Calculated properties

At the RPBE level, the Ta₁₄CsSi₁₄N₃₅ (0001) surface (space group P6̄) shows an adsorption energy of O by RPBE of 1.50 eV. According to RPBE, the InAu₃AgPd₅ (001) surface (space group P4/nmm) has an adsorption energy of O by RPBE of 2.60 eV, an adsorption energy of OH by RPBE of 1.04 eV and an adsorption energy of O less that of OH by RPBE of 1.56 eV. According to RPBE, the InPt₂Hf₂ (101) surface (space group P4₂/mnm) has an adsorption energy of O by RPBE of -1.71 eV, an adsorption energy of CO by RPBE of -1.11 eV and an adsorption energy of O less that of CO by RPBE of -0.60 eV. At the RPBE level, the (012) surface of FeNi2 (space group Pmma) shows an adsorption energy of O by RPBE of -0.25 eV. At the RPBE level, the NbCr₂FeMgLiO₈ (001) surface (space group C2/m) shows an adsorption energy of O by RPBE of 0.68 eV, an adsorption energy of CO by RPBE of -1.27 eV and an adsorption energy of O less that of CO by RPBE of 1.95 eV. At the RPBE level, the (131) surface of YNi15Sb4 (space group P4/m) shows an adsorption energy of O by RPBE of -0.67 eV, an adsorption energy of CO by RPBE of -1.80 eV and an adsorption energy of O less that of CO by RPBE of 1.13 eV. According to RPBE, the Ag₈Pt₁₉Ni₈Mg (0001) surface (space group P3̄m1) (slab: large) has an adsorption energy of O by RPBE of 2.39 eV, an adsorption energy of OOH by RPBE of 4.33 eV and an adsorption energy of O less that of OOH by RPBE of -1.94 eV. According to RPBE, the Pd₂NiCo₃ (010) surface (space group Pm) (slab: large) has an adsorption energy of O by RPBE of 0.33 eV. At the RPBE level, the (100) surface of Sc3ZrAs4 (space group Pm-3m) (slab: large) shows an adsorption energy of O by RPBE of 0.03 eV. According to RPBE, the CdPt₄Pd₉Cr₈Mg₂ (001) surface (space group P4/mmm) has an adsorption energy of O by RPBE of 0.10 eV, an adsorption energy of CO by RPBE of -1.07 eV and an adsorption energy of O less that of CO by RPBE of 1.16 eV. According to RPBE, the Pd₂BiTe₂ (0001) surface (space group P6₃/mmc) has an adsorption energy of O by RPBE of 2.24 eV, an adsorption energy of OH by RPBE of 1.21 eV and an adsorption energy of O less that of OH by RPBE of 1.03 eV. At the RPBE level, the Ni₂Co (0001) surface (space group P6₃/mmc) (slab: large) shows an adsorption energy of O by RPBE of 0.51 eV. At the RPBE level, the InHg₂Ca (110) surface (space group Fm3̄m) (slab: large) (remark: relaxed again to a volume 14% larger than its try's) shows an adsorption energy of O by RPBE of -0.54 eV. At the RPBE level, the Pt₆LaSrP₂ (112) surface (space group P2/m) shows an adsorption energy of O by RPBE of 0.18 eV, an adsorption energy of CO by RPBE of -1.05 eV and an adsorption energy of O less that of CO by RPBE of 1.24 eV. At the RPBE level, the Mn₄CrSi₂ (001) surface (space group P4/nmm) shows an adsorption energy of O by RPBE of -0.20 eV, an adsorption energy of C by RPBE of 2.36 eV and an adsorption energy of C less that of O by RPBE of 2.55 eV. At the RPBE level, the Hf₈YCaC₃N₇ (113) surface (space group P2/m) shows an adsorption energy of O by RPBE of -0.38 eV, an adsorption energy of OH by RPBE of -1.33 eV and an adsorption energy of O less that of OH by RPBE of 0.95 eV. At the RPBE level, the (010) surface of V3Ni13Zn2 (space group Cmmm) shows an adsorption energy of O by RPBE of 0.51 eV, an adsorption energy of CO by RPBE of -1.41 eV and an adsorption energy of O less that of CO by RPBE of 1.93 eV. At the RPBE level, the (001) surface of Fe2Pt3Al (space group P21/m) (slab: large) shows an adsorption energy of O by RPBE of -0.10 eV. At the RPBE level, the Cd₁₂Hg₂Au₆Pd₅Rh₂ (010) surface (space group Cmmm) (remark: relaxed again to a volume 10% larger than its try's) shows an adsorption energy of O by RPBE of 2.63 eV. According to RPBE, the (0001) surface of Ru5Rh7 (space group R3m) has an adsorption energy of O by RPBE of 0.74 eV, an adsorption energy of N by RPBE of 0.15 eV and an adsorption energy of N less that of O by RPBE of -0.59 eV. At the RPBE level, the Be₅Pd₂Rh₄ (001) surface (space group I4/mmm) shows an adsorption energy of O by RPBE of 1.81 eV, an adsorption energy of N by RPBE of 1.22 eV and an adsorption energy of N less that of O by RPBE of -0.59 eV. At the RPBE level, the (001) surface of NiZn2 (space group Cmm2) (remark: relaxed again to a volume 8% larger than its try's) shows an adsorption energy of O by RPBE of 0.43 eV, an adsorption energy of CO by RPBE of -1.34 eV and an adsorption energy of O less that of CO by RPBE of 1.77 eV. At the RPBE level, the Pd₇Mn₆Ge₅ (101) surface (space group Imm2) (slab: large) shows an adsorption energy of O by RPBE of 0.56 eV. According to RPBE, the Ag₁₄Pt₈F (001) surface (space group P2/m) has an adsorption energy of O by RPBE of 2.61 eV, an adsorption energy of OOH by RPBE of 4.35 eV and an adsorption energy of O less that of OOH by RPBE of -1.74 eV.